We ran rev-vdW-DF2 on C2H4 adsorbed on N-terminated ε-TaN(10-11) and found that its d(C_ads–Ta_surf), shortest is 2.16 Å, its internal C-H bond length of the adsorbate is 1.10 Å and its d_C–C of the adsorbed species is 1.50 Å.